Calculated properties

Within DFT (PBEsol), Sc incorporated on the Nb sublattice (ScNb) (4-fold site) in tetragonal Nb4N3 (1/20 substitution) is found to have a density of states within about 0.4 eV of the Fermi level of 0.429 states/eV per atom.

Within r2SCAN0, Mn substituting for Zn (site 1 of 2) in MgCd3Zn2O6 in Cm (1 in 4) (remark: doubtful) is found to have a theoretical widest gap near the Fermi level of 2.162 eV.

Within r2SCAN meta-GGA, MgRuPb2O6 in C2/m, No. 12 is found to have a density of states within about 0.4 eV of the Fermi level of 0.229 states/eV per atom, a spin polarisation near the Fermi level of 69.51 % and a largest spin moment on one atom of 1.329 μB.

Within HSE12, a Sn2HgBi2(0 0 1) slab in P-1, No. 2 (film 11.5 angstroms in thickness) is found to have a theoretical band gap of 0.0 eV.

Within r2SCAN meta-GGA, Ni incorporated on the Ir sublattice (NiIr) in Zr5Ir3 in P63/mcm, No. 193 (1/12 substitution) is found to have a substitution energy of 1.5 eV.

a PtZn3(1 0 0) slab in Pmmn, No. 59 (film 8.7 angstroms in thickness) was studied in r2SCAN+SOC (remark: doubtful: it includes the strain energy of another functional's geometry), where its surface energy equals 1.1 J/m².

NaLiTeF6 in P312 was studied in r2SCAN meta-GGA (remark: doubtful: the cell and its end members may not have kept one structure), where its energy of mixing from Li2TeF6 and Na2TeF6 in the P312 structure equals 28.05 meV/atom.

Within HISS, a neutral Cr monovacancy (VCr) in Mo5Cr4 in I4/mmm, No. 139 (27 atoms/cell) (remark: doubtful) is found to have a density of states within about 0.4 eV of the Fermi level of 0.490 states/eV per atom.